Computed values

amorphous phase of InGaZnO4 (3 K/ps quench), O atom (bonded to 2 In and 2 Zn; 2.86 Å from the defect) at an O vacancy (charge 0; the missing O was bonded to 3 In and 1 Zn; nearest metals Zn at 1.7 Å, In at 1.8 Å, In at 2.6 Å, In at 3.1 Å and In at 3.3 Å); r²SCAN (remark: not checked against measurements; a learned potential made the glass; with the core hole its sign may differ); O 1s binding energy shift in the initial-state approximation, relative to the O mean in the pristine film: -0.47 eV; initial-state ΔBE(O 1s) vs. the same atom without the defect: 0.11 eV